Computed values

HSE06-D3(BJ)//r2SCAN+rVV10 gives the etch step Cl2(g) → Cl (on its neighbour Ge) + Cl (on the site's own Ge), with the surface's Ge-Ge (the named bond) parted (the first reaction of Cl2 near the Ge-Ge back bond of (*Ge)2GeF2; once the site has reacted with 1 F2) on mono-F-terminated Ge(111), one F per top-layer Ge (1.25 nm² surface cell) (remark: not checked against measurements; an adsorbed atom starts beneath the surface) an adsorption energy E_ads prior to reaction, with negative values for exothermic adsorption of -0.22 eV and a ΔE_rxn (separated reactants → product) of -1.45 eV.
HSE06-D3(BJ)//r2SCAN+rVV10 with a CCSD(T) cluster correction predicts that the reaction O-SiH3* + iPrOH → O-SiH2(OiPr)* + H2 (co-reactant's ligand exchange; following O-H* + SiH3(NiPr2) → O-SiH3* + HNiPr2; the grafted Si is bonded to one O of the surface) on α-cristobalite SiO2(101) with 4.9 single silanols per nm² (1.63 nm² cell) (remark: not checked against measurements) has a binding energy of the reactant to the surface (negative if bound) of -0.88 eV, a net energy change from isolated reactants to isolated products of -1.41 eV, a relative energy of the adsorbed product state before desorption (separated reactants = 0) of -1.47 eV and a ΔE for desorption of the volatile product of 0.06 eV.
r2SCAN+rVV10 predicts that the reaction N-H* + Al2Me6 → N-Al2Me5* + CH4 (first ligand exchange) on β-Si3N4(0001) with 6.0 NH2 and 6.0 NH per nm² (1.50 nm² cell) (remark: not checked against measurements; a bond of the adsorbed molecule has already changed) has a binding energy of the reactant to the surface (negative if bound) of -1.12 eV.